Compound, Case, Functional, Remark, Result
amorphous Si3N4 with surface densities of 4.3 NH2 and 4.3 NH per nm², "reaction [C2H3O2]* + Ru(dmpd)2 → dmpd* + [C2H3O2]Ru(dmpd) (Ru(dmpd)2 = bis(2,4-dimethylpentadienyl)ruthenium) at a full inhibitor layer of acetic acid (bound by AcOH + NH2* → C2H3O2* + NH3; 4.3 per nm²), less one molecule per cell,, cell footprint 1.16 nm²", HSE06-D3(BJ)//r²SCAN+rVV10, "not checked against measurements; from a constrained structure, not a true saddle; its edge-sharing tetrahedra may be unusually reactive; one patch of a glass that a learned potential made; the slab has a lower form", TS energy relative to separated reactants 3.86 eV; surface reaction barrier starting from the adsorbed state 4.73 eV
clean (100) surface of TiN, "reaction [CH3S]* + MoCl5 → Cl* + [CH3S]MoCl4* at a full inhibitor layer of methanethiol (bound by MeSH → CH3S* + ½ H2; 6.2 per nm²), less one molecule per cell,, cell footprint 1.78 nm², gas pressure set to 10 Pa", transition-state theory on rev-vdW-DF2//r²SCAN+rVV10, "not checked against measurements; from a constrained structure, not a true saddle; in the adsorbed product the ligand only bridges to the surface; its electronic state is in doubt; the adsorbed precursor is ionized, so this holds only at about one per cell; the product can fall back, so it assumes a further step that takes 1 s; the top may be a constrained point on the way into the layer; with estimated vibrations", "log10 of the net rate per site in s⁻¹ at 250 °C, for this reaction in the absence of competing ones 1.3; log10 of the net rate per site in s⁻¹ at 400 °C, for this reaction in the absence of competing ones -2.3; log10 of the net rate per site in s⁻¹ at 550 °C, for this reaction in the absence of competing ones -4.6"
Ru ad-cluster of 4 atoms on Ir(111), most stable flat-lying geometry, r²SCAN+rVV10, -, "minimum Ru-Ru interatomic distance in the cluster 2.37 Å; distance to the nearest surface Ir atom 2.47 Å; total Bader charge of the cluster 0.70 e; total Hirshfeld spin moment of the cluster 0.0 μB; binding energy of the cluster to the surface, relative to the free cluster in the same frozen geometry (positive if bound) 11.87 eV"
gas-phase ion-pair formation e⁻ + Si(OH)3(OMe) → Si(OH)2(OMe)⁺ + OH⁻ + e⁻, -, ωB97M-V//ωB97X-D3(BJ), not checked against measurements, reaction threshold energy from thermochemistry at 0 K 10.57 eV